Calculated properties

Formula, Method, Remark, Result
surface reaction SiI2* → SiI* + I* on the Si-terminated PtSi(011) surface (axes b < a < c), rev-vdW-DF2, -, Si-I distance in the transition state (breaking bond) 2.93 Å; magnitude of the transition state's imaginary frequency (rigid slab) 16 cm-1; net Bader charge on the adsorbate in the transition state 0.06 e; zero-point correction to the forward barrier -0.01 eV
SiIOCH(CH2N(CH3)2)(CH3)* → SiOCH(CH2N(CH3)2)(CH3)* + I* on the Ni-terminated δ-Ni2Si(100) surface (b < a < c), rev-vdW-DF2, the saddle is mainly another motion than the bond's breaking, Si-I distance in the transition state (breaking bond) 2.76 Å; magnitude of the transition state's imaginary frequency (rigid slab) 22 cm-1; net Bader charge on the adsorbate in the transition state 0.27 e; zero-point correction to the forward barrier -0.02 eV
splitting of chemisorbed SiIN(CH3)2 into adsorbed SiN(CH3)2 and an iodine adatom on Si-terminated MoSi2(112) with the tetragonal structure, rev-vdW-DF2, -, Si-I distance in the transition state (breaking bond) 2.68 Å; magnitude of the transition state's imaginary frequency (rigid slab) 28 cm-1; net Bader charge on the adsorbate in the transition state -0.50 e; zero-point correction to the forward barrier -0.01 eV
the reaction cyclo[CH(SiI3)CHCHCHCH]* → cyclo[CH(SiI2)CHCHCHCH]* + I* on Ni/Si-terminated NiSi(111), rev-vdW-DF2, -, Si-I distance in the transition state (breaking bond) 3.07 Å; magnitude of the transition state's imaginary frequency (rigid slab) 24 cm-1; net Bader charge on the adsorbate in the transition state -2.09 e; zero-point correction to the forward barrier -0.03 eV
"elementary step SiI2N(C(CH3)(NCH3))(CH3)* → I* + SiIN(C(CH3)(NCH3))(CH3)* over Si-terminated RhSi(011) (structure type MnP, b < a < c setting)", rev-vdW-DF2, the saddle has no imaginary mode on a rigid slab, Si-I distance in the transition state (breaking bond) 3.09 Å; net Bader charge on the adsorbate in the transition state -0.20 e; zero-point correction to the forward barrier 0.00 eV
the reaction SiClI2* → SiClI* + I* on Si-terminated Mo3Si(110), rev-vdW-DF2, -, Si-I distance in the transition state (breaking bond) 3.36 Å; magnitude of the transition state's imaginary frequency (rigid slab) 64 cm-1; net Bader charge on the adsorbate in the transition state -0.44 e; zero-point correction to the forward barrier -0.01 eV
SiIN(CH3)2* → SiN(CH3)2* + I* on Si-terminated TiSi(210) (b < c < a), rev-vdW-DF2, -, Si-I distance in the transition state (breaking bond) 3.17 Å; magnitude of the transition state's imaginary frequency (rigid slab) 52 cm-1; net Bader charge on the adsorbate in the transition state -0.66 e; zero-point correction to the forward barrier -0.01 eV
the reaction SiBrI3* → SiBrI2* + I* on Si-terminated tetragonal WSi2(112), rev-vdW-DF2, -, Si-I distance in the transition state (breaking bond) 3.96 Å; magnitude of the transition state's imaginary frequency (rigid slab) 13 cm-1; net Bader charge on the adsorbate in the transition state -0.73 e; zero-point correction to the forward barrier 0.00 eV
I elimination from cyclo[C(CH2CH3)(SiI2)CHCHCHCH]* to give cyclo[C(CH2CH3)(SiI)CHCHCHCH]* + I* on the Si-terminated (011) face of IrSi (b < a < c), rev-vdW-DF2, -, Si-I distance in the transition state (breaking bond) 3.13 Å; magnitude of the transition state's imaginary frequency (rigid slab) 22 cm-1; net Bader charge on the adsorbate in the transition state -0.70 e; zero-point correction to the forward barrier -0.01 eV
surface decomposition of SiICH2CHCH2* to SiCH2CHCH2* + I* on the Si termination of CoSi2(111), rev-vdW-DF2, -, Si-I distance in the transition state (breaking bond) 3.26 Å; magnitude of the transition state's imaginary frequency (rigid slab) 18 cm-1; net Bader charge on the adsorbate in the transition state -0.28 e; zero-point correction to the forward barrier 0.00 eV
surface decomposition of SiI2OCH3* to SiIOCH3* + I* on the Si termination of NbSi2(10-12), rev-vdW-DF2, -, Si-I distance in the transition state (breaking bond) 2.90 Å; magnitude of the transition state's imaginary frequency (rigid slab) 13 cm-1; net Bader charge on the adsorbate in the transition state -0.68 e; zero-point correction to the forward barrier -0.01 eV
SiHI* dissociation into SiH* and I* on the Si-terminated C49-TiSi2(021) surface (a < c < b), rev-vdW-DF2, -, Si-I distance in the transition state (breaking bond) 3.54 Å; magnitude of the transition state's imaginary frequency (rigid slab) 46 cm-1; net Bader charge on the adsorbate in the transition state -0.47 e; zero-point correction to the forward barrier -0.03 eV
elementary step SiClI* → SiCl* + I* on the Ru/Si-terminated (110) surface of RuSi in the CsCl structure type, rev-vdW-DF2, -, Si-I distance in the transition state (breaking bond) 2.65 Å; magnitude of the transition state's imaginary frequency (rigid slab) 22 cm-1; net Bader charge on the adsorbate in the transition state 0.11 e; zero-point correction to the forward barrier -0.01 eV
the reaction SiBr2I* → SiBr2* + I* on Si-terminated TaSi2(10-12), rev-vdW-DF2, -, Si-I distance in the transition state (breaking bond) 3.28 Å; magnitude of the transition state's imaginary frequency (rigid slab) 48 cm-1; net Bader charge on the adsorbate in the transition state -0.54 e; zero-point correction to the forward barrier -0.01 eV
bond-scission step SiI2N(C(CH3)(NCH(CH3)2))(CH(CH3)2)(ad) → I(ad) + SiIN(C(CH3)(NCH(CH3)2))(CH(CH3)2)(ad) on the Si-terminated (111) facet of NiSi2, rev-vdW-DF2, -, Si-I distance in the transition state (breaking bond) 2.88 Å; magnitude of the transition state's imaginary frequency (rigid slab) 46 cm-1; net Bader charge on the adsorbate in the transition state -0.57 e; zero-point correction to the forward barrier -0.05 eV